Ag4Ca7Si4(001) slab in Immm by r2SCAN meta-GGA => surface energy 0.53 J/m2
CsC2(0001) slab in P6_3/mmc, same facet, different termination by r2SCAN+rVV10 => surface energy 0.18 J/m2
HfTeSe(001) slab in Pnma by r2SCAN meta-GGA => surface energy 0.03 J/m2
BeSrSi(10-13) slab in P6_3/mmc by DFT (PBE) => surface energy 1.02 J/m2
ZnPtCaSi2(112) slab in I4mm by r2SCAN meta-GGA => surface energy 0.90 J/m2
Ca5Si3 in I4/mcm, (112) surface, another cut by r2SCAN meta-GGA => surface energy 0.81 J/m2
CuHf2Sb3(110) slab in P-4m2 by r2SCAN+rVV10 => surface energy 0.84 J/m2
TiAlLiO4(103) slab in Imma by r2SCAN meta-GGA => surface energy 1.46 J/m2